{"formula": "Al₃Sc (scandium trialuminide)", "sg": "Pm-3m", "case": "random distribution of interstitial hydrogen, 2.9 per 100 lattice sites, begun on the site that a learned potential chose, atoms at rest, averaged over directions", "xc": "PBEsol + Kubo-Greenwood", "remark": "not checked against measurements; the interstitials may not be on their most stable site; another site could change it twofold or more", "electrical resistivity in the T → 0 limit [uOhm cm]": 10.4, "residual resistivity per unit defect concentration [μΩ cm per % of sites]": 3.6}
{"formula": "TiSi₂ (titanium disilicide)", "sg": "Fddd", "case": "random distribution of interstitial carbon, 2.9 per 100 lattice sites, atoms at rest, averaged over directions", "xc": "r2SCAN + Kubo-Greenwood on PBEsol geometries", "remark": "not checked against measurements", "electrical resistivity in the T → 0 limit [uOhm cm]": 52.1, "residual resistivity per unit defect concentration [μΩ cm per % of sites]": 18}